First-principles data

Formula & Space group & Theory & Bulk modulus [GPa] \\
\hline
Ca2MnAlO5 & Ima2 & r2SCAN+U & 138 \\